When a dilute Ag dopant in TaRu7 (space group P-6m2) is calculated with DFT (PBEsol), the Ag solution enthalpy is 1.21 eV, the silver solution energy E_sol at saturation is 1.21 eV and the V(cell with one Ag solute) − V(pristine cell) is 2.4 Å3.
We ran r2SCAN meta-GGA on a dilute Ag dopant in IrB2 (space group Pmmn) and found that its Ag solution enthalpy is 3.22 eV, its silver solution energy E_sol at saturation is 3.22 eV and its V(cell with one Ag solute) − V(pristine cell) is 2.6 Å3.
When a dilute Ag dopant in Mo5C2 (space group C2/c) is calculated with r2SCAN meta-GGA, the Ag solution enthalpy is 2.03 eV, the silver solution energy E_sol at saturation is 2.03 eV and the V(cell with one Ag solute) − V(pristine cell) is 2.5 Å3.
When a dilute Ag solute in Ti6CN (space group P-31c) is calculated with r2SCAN meta-GGA, the Ag solution enthalpy is 2.12 eV, the silver solution energy E_sol at saturation is 2.25 eV and the V(cell with one Ag solute) − V(pristine cell) is -0.2 Å3.
When a dilute Ag dopant in TiNbC2 (space group R-3m) is calculated with r2SCAN meta-GGA, the Ag solution enthalpy is 4.52 eV, the silver solution energy E_sol at saturation is 4.52 eV and the V(cell with one Ag solute) − V(pristine cell) is 14.2 Å3.
When a dilute Ag solute in TiNb2 (space group C2/m) is calculated with r2SCAN meta-GGA, the Ag solution enthalpy is 0.12 eV, the silver solution energy E_sol at saturation is 0.25 eV and the V(cell with one Ag solute) − V(pristine cell) is -2.3 Å3.
We ran DFT-LDA on a dilute Ag dopant in FeB-type TiSi (space group Pnma) and found that its Ag solution enthalpy is 1.82 eV, its silver solution energy E_sol at saturation is 1.82 eV and its V(cell with one Ag solute) − V(pristine cell) is 7.3 Å3.
When a dilute Ag solute in MoGe2 (space group Pnma) is calculated with r2SCAN meta-GGA, the Ag solution enthalpy is 2.53 eV, the silver solution energy E_sol at saturation is 2.53 eV and the V(cell with one Ag solute) − V(pristine cell) is 4.6 Å3.